First-principles data

clean tantalum (110) surface, ordered monolayer of the phosphonic acid C18H39O3P (R-PO(OH)2 → RPO3H* + ½ H2, R = octadecyl), areal density 3.72 nm⁻², 2-molecule supercell by optB88-vdW on rev-vdW-DF2 geometries (remark: not checked against measurements) → SAM formation energy per molecule vs the unfunctionalized surface and gas-phase precursor (negative if exothermic) -5.29 eV
clean copper (111) surface, ordered monolayer of the phosphonic acid C10H6F17O3P (R-PO(OH)2 → RPO3H* + ½ H2, R = 1H,1H,2H,2H-perfluorodecyl), areal density 2.6 nm⁻², 1-molecule supercell by rev-vdW-DF2 (remark: not checked against measurements) → SAM formation energy per molecule vs the unfunctionalized surface and gas-phase precursor (negative if exothermic) -1.45 eV, ΔE$_{rxn}$ per unit area (vs uncoated surface + gas, negative if exothermic) -3.8 eV/nm², substrate workfunction (WF) before SAM deposition 5.08 eV